Simulation summary

compound & symmetry & system & functional & remark & result \\
\hline
amorphous mixed oxide of indium, gallium and zinc in the atomic proportions 3:2:1 & - & O atom (of a hydroxyl; neighbours Ga at 2.04 Å (which has 5 O), In at 2.23 Å (6 O), In at 2.32 Å (6 O); H at 0.969 Å; 0.97 Å from the defect) at interstitial H (charge -1; as a hydroxyl; nearest metals Ga at 2.5 Å, In at 2.7 Å, In at 2.9 Å, In at 2.9 Å and In at 3.0 Å) & r2SCAN ΔSCF & a learned potential made the glass; it may ionize in a larger cell; metals trap two of the electrons, and in HSE06 such forms are almost never as stable as charge +1; includes a lasting rearrangement of the glass; without the cell's charged background, about 0.2 eV higher per unit of positive charge & O 1s BE shift vs. mean O BE of the defect-free film 1.75 eV \\
amorphous Ga-Zn oxide (Ga:Zn = 2:1) & - & Ga atom (with a share of the trapped electrons; neighbours O at 1.86, 1.88 and 2.03 Å; nearest metal Ga at 2.72 Å; 1.51 Å from the defect) at an O vacancy (charge 0; the missing O was bonded to 2 Ga and 1 Zn; nearest metals Ga at 1.5 Å, Ga at 1.7 Å, Zn at 2.6 Å, Zn at 3.2 Å and Ga at 3.6 Å) & HSE06 on r2SCAN geometries & such values missed their lab check; a learned potential made the glass & ⁷¹Ga QCC (C_Q) 20.4 MHz; asymmetry parameter of the nuclear quadrupole interaction 0.58 \\
clean Al(111) & - & ordered monolayer of the alkyne C6H10 (R-C≡CH → RCC* + ½ H2, R = butyl), 4.15 molecules per square nanometre, with 2 in the computational cell & rev-vdW-DF2 & not checked against measurements; a thicker slab binds a little more weakly & SAM formation energy per molecule vs the unfunctionalized surface and gas-phase precursor (negative if exothermic) -0.81 eV; areal reaction energy ΔE/A (uncoated surface and gas as reference, ΔE < 0 favorable) -3.4 eV/nm² \\
α-Al$_2$O$_3$ & - & vacancy–nitrogen defect pair ($\mathrm{v_{O}}$–$\mathrm{N_{O}}$), total magnetization (μB): 0 for q = +3, 1 for q = +2, metastable minimum for q = +2 & HSE06 & it has rearranged away from the named sites; a lower electronic state was found; other motions may carry the capture; the carrier moves to other atoms on the way, and a lower barrier may exist; one vibration describes it poorly; such barriers missed their lab check, and real ones can be far lower & Marcus activation energy for electron capture by the defect in charge state +3 0.71 eV \\
gas-phase abstraction pathway from Hf(CH$_3$O)$_4$ + CH$_3$ to Hf(CH$_3$O)$_3$(HCHO) + CH$_4$ & - & - & transition-state theory with Eckart tunneling on PW6B95-D3(BJ)//ωB97X-D3(BJ) & not checked against measurements & log10 k$_{HPL}$ at 100 °C (k in cm³/molecule/s) -16.4; log10 k$_{HPL}$ at 200 °C (k in cm³/molecule/s) -15.7; log10 k$_{HPL}$ at 300 °C (k in cm³/molecule/s) -15.2; log10 k$_{HPL}$ at 400 °C (k in cm³/molecule/s) -14.7 \\
cubic C & No. 227 & oxygen–germanium defect pair ($\mathrm{O_{C}}$–$\mathrm{Ge_{C}}$), charge -2, Cs symmetry, local vibrational mode: the only one found about its light atoms, mainly a stretch of C-O & PBEsol at r2SCAN's lattice & - & harm. freq. 1640 1/cm \\
hydroxylated monoclinic ZrO2(-111), with 2.3 terminal OH, 2.3 bridging OH and 2.3 H2O per nm² & - & reaction O-H* + Ta(NMe2)5 → O-Ta(NMe2)4* + HNMe2 (first ligand exchange), 1.33 nm² cell & ωB97M-V//r2SCAN+rVV10 & r2SCAN+rVV10 missed its lab check on barriers & forward reaction barrier from the adsorbed state 0.09 eV; apparent activation energy (TS relative to the separated reactants) -0.93 eV; E$_b$,rev referenced to the adsorbed products 0.59 eV \\
α-Ga2O3 & R-3c & Ni on Ga's site, charge -1, 2 unpaired electrons, no free-carrier scattering, 1e20 defects/cm³ & r2SCAN + T-matrix and Boltzmann transport & this method missed its lab check on dopants that give free carriers; the defect's scattering is probably a little low; leaves out scattering by the defect's spin or reorientation & mean defect-induced phonon scattering rate at 1.5 THz 0.070 ns⁻¹; mean defect-induced phonon scattering rate at 2 THz 0.26 ns⁻¹; mean defect-induced phonon scattering rate at 3 THz 2.2 ns⁻¹; mean defect-induced phonon scattering rate at 4 THz 15 ns⁻¹; mean defect-induced phonon scattering rate at 6 THz 19 ns⁻¹; mean defect-induced phonon scattering rate at 8 THz 15 ns⁻¹ \\